Calculated properties

| compound | symmetry | case | measured | theory | remark | result |
|---|---|---|---|---|---|---|
| cubic boron arsenide | - | $\mathrm{As_{B}}$ center, net spin 0 μB at charge +2 and 1 μB at charge +1 | - | DD-r²SCAN | - | (2+/+) defect level above the top of the valence band 0.80 eV; (2+/+) defect level below the bottom of the conduction band 1.08 eV |
| zirconium silicate | I4$_{1}$/amd, no. 141 | $\mathrm{Va_{Si}}$ center, net spin 0 μB at charge -2 and 1 μB at charge -3, in a metastable form at charge -3 | - | HISS | one charge is never the lowest (negative U); this method missed its lab check | (2-/3-) defect level above the top of the valence band 6.47 eV; (2-/3-) defect level below the bottom of the conduction band 0.94 eV |
| β-Ga2O3 | C2/m | K on Ga's site, on the Ga site with 6 O neighbours at a mean 2.00 Å, net spin 0 μB at charge 0 and 1 μB at charge -1 | - | HISS | one charge is never the lowest (negative U); this method missed its lab check | (0/-) defect level above the top of the valence band 2.19 eV; (0/-) defect level below the bottom of the conduction band 3.20 eV |
| 4H-silicon carbide | - | $\mathrm{Va_{Si}}$-$\mathrm{Ge_{Si}}$ associate, on the quasi-cubic site of Si and the quasi-cubic site of Si, net spin 2 μB at charge -2 and 1 μB at charge -3 | - | HSE | the spin is unsure; the pair isn't bound at some charges | (2-/3-) defect level above the top of the valence band 2.68 eV; (2-/3-) defect level below the bottom of the conduction band 0.46 eV |
| Bi3SbTe6 | R-3m | interstitial Si, an ordered alloy | - | r²SCAN+rVV10 with HSE06 band edges + a hydrogenic model with r²SCAN's band mass | a lower state may be missing; spin-orbit coupling matters here, and is left out; this method missed its lab check | (2+/+) defect level above the top of the valence band 0.69 eV; (2+/+) defect level below the bottom of the conduction band 0.00 eV; (+/0) defect level above the top of the valence band 0.70 eV; (+/0) defect level below the bottom of the conduction band 0.00 eV |
| anatase (titanium dioxide) | - | $\mathrm{Mn_{Ti}}$ center, net spin 3 μB at charge 0 and 4 μB at charge -1 | - | HSE | - | (0/-) defect level above the top of the valence band 2.29 eV; (0/-) defect level below the bottom of the conduction band 1.39 eV |
| Cr substitution at Mo paired with a neighbouring H adatom, free-standing 2D 2H-MoSe$_{2}$ | - | - | - | dielectric-dependent range-separated hybrid r²SCAN | the defect holds the carrier little better than the perfect sheet does; the same atoms are lower as another defect; such values missed their lab check | (-/2-) defect level above the top of the valence band 2.58 eV; (-/2-) defect level below the bottom of the conduction band -0.14 eV; Fermi-level position of the -1/-2 charge-state transition, with the vacuum level as zero -3.41 eV |
| extra La atom in borosilicate glass with four B to 15 Si | - | mean over cells' lowest sites | - | r²SCAN | not checked against measurements; the glass is a bond-switching model | (3+/+) defect level above the top of the valence band 2.18 eV; (+/0) defect level above the top of the valence band 4.73 eV |
| stibnite Sb2S3 | Pnma | interstitial B | - | HSE | a lower state may be missing; this method missed its lab check | (3+/+) defect level above the top of the valence band 0.83 eV; (3+/+) defect level below the bottom of the conduction band 1.00 eV; (+/-) defect level above the top of the valence band 1.51 eV; (+/-) defect level below the bottom of the conduction band 0.33 eV |
| cubic aluminum phosphide | - | $\mathrm{Re_{Al}}$ center | - | DD-RSH-CAM | spin-orbit coupling matters here, and is left out; less sure for a partly filled d or f shell | (2+/+) defect level above the top of the valence band 0.45 eV; (2+/+) defect level below the bottom of the conduction band 2.04 eV; (+/0) defect level above the top of the valence band 1.03 eV; (+/0) defect level below the bottom of the conduction band 1.46 eV |
| rutile tin dioxide | - | $\mathrm{Sc_{Sn}}$ center, net spin 1 μB at charge 0 and 0 μB at charge -1 | - | HISS | this method missed its lab check | (0/-) defect level above the top of the valence band 1.23 eV; (0/-) defect level below the bottom of the conduction band 2.82 eV |
| Zn2SnO4 | P4122 | Al on Sn's site | - | HSE | the host's gap may be too narrow; not checked against measurements | (+/-) defect level above the top of the valence band 1.02 eV; (+/-) defect level below the bottom of the conduction band 2.29 eV |
| orthorhombic lead zirconate | - | $\mathrm{Cr_{Zr}}$ center | - | r²SCAN with HSE06 band edges | less sure for a partly filled d or f shell; a charge may not be stable; the host's gap is unsure; this method missed its lab check | (2+/+) defect level above the top of the valence band 0.87 eV; (2+/+) defect level below the bottom of the conduction band 2.98 eV; (+/0) defect level above the top of the valence band 1.04 eV; (+/0) defect level below the bottom of the conduction band 2.81 eV; (0/-) defect level above the top of the valence band 1.22 eV; (0/-) defect level below the bottom of the conduction band 2.63 eV |
| aluminum nitride | - | $\mathrm{Y_{Al}}$-$\mathrm{C_{N}}$ associate, in its lowest form at each charge | - | r²SCAN | the pair may not be bound; not checked against measurements | (0/-) defect level above the top of the valence band 1.99 eV; dε(0/-1)/dP, referenced to the VBM 4 meV/GPa; linear pressure coefficient of E$_{CBM}$ − ε(0/-1) 38 meV/GPa |
| indium phosphide | - | $\mathrm{Cr_{In}}$ center, in its lowest form at each charge | InP (F-43m): defect level above the valence band 0.94 eV (for Cr, single acceptor (0/-)) | DD-r²SCAN | - | (0/-) defect level above the top of the valence band 0.94 eV; dε(0/-1)/dP, referenced to the VBM 20 meV/GPa; linear pressure coefficient of E$_{CBM}$ − ε(0/-1) 68 meV/GPa |
| Al$_{4}$Sb$_{3}$As | P$\bar{4}$3m, no. 215 | $\mathrm{Hf_{Al}}$ center, an ordered alloy | - | r²SCAN+rVV10 with HSE06 band edges + a polaron self-interaction correction | spin-orbit coupling matters here, and is left out; less sure for a partly filled d or f shell; this method missed its lab check | (+/0) defect level above the top of the valence band 1.14 eV; (+/0) defect level below the bottom of the conduction band 0.28 eV |